DFT results

* AlIr5Mn2B2 (space group P4/mbm): r²SCAN density 14.68 g/cm³, energy above competing phases -52 meV/atom, cohesive energy 6.38 eV/atom, states at Fermi level 0.25 per eV per atom